Simulation summary

Crystal, Space group, Theory, Cell volume per atom [Å³/atom]
Ga3Al4, R-3m, r2SCAN meta-GGA, 16.7
PaMgCAs, P4/nmm, r2SCAN meta-GGA, 19.1
Zn3CrN4, Pmn21, r2SCAN meta-GGA, 11.3
Li2ZnGa2O5, Cm, HSE06 hybrid DFT, 11.0